Q: What does hybrid DFT (HSE06) give for HgN2Se2Th2 [P42/nmc, no. 137]?
A: The ΔHf is -1.6 eV per atom.

Task: estimate the r2SCAN+rVV10 result for Br2IPbRb [P4/mbm, no. 127].
Answer: ΔHf -1.3 eV per atom

Q: What does DFT (r2SCAN) give for TiPN3 [Cmc21]?
A: The ΔHf is -0.9 eV per atom.

Q: What does r2SCAN+rVV10 give for Cl2HfO [P21/m, no. 11]?
A: The ΔHf is -2.7 eV per atom.

Task: estimate the r2SCAN+rVV10 result for GeO4W [P2/c, no. 13].
Answer: ΔHf -1.9 eV per atom

Q: What does DFT (r2SCAN) give for CsOsCl3 [P63/mmc]?
A: The ΔHf is -1.0 eV per atom.

Task: estimate the DFT (r2SCAN) result for FeTeS [P213].
Answer: ΔHf -0.2 eV per atom

Task: estimate the DFT (r2SCAN) result for KNa2Sb [Fm-3m].
Answer: ΔHf -0.6 eV per atom